DD-PBE0 on HSE06 geometries predicts that O-site N paired with Hf-site Sc (N<sub>O</sub>–Sc<sub>Hf</sub>) in o-HfO<sub>2</sub> (Pca2<sub>1</sub>, #29) (charge +1, spin 1/2, on the O site with 3 Hf at a mean 2.10 Å, about C1 symmetry, nucleus: O with 4 Hf at 2.12 to 2.29 Å, 2.5 Å from the atom with the most spin) (remark: the electron may be partly the host's own) has an a<sub>iso</sub>(¹⁷O) of -6.57 MHz, an anisotropic ¹⁷O hyperfine coupling constant b (A∥ = a + 2b) of -3.00 MHz, a ¹⁷O nuclear quadrupole coupling e²Qq/h of -1.49 MHz and a site spin magnetisation (Voronoi-cell integration) of 0.016 electrons.